Simulation summary

The (10-11) surface of Al9 La5 (R-3m) was studied in r2SCAN meta-GGA, where its surface energy γ equals 1.1 J/m².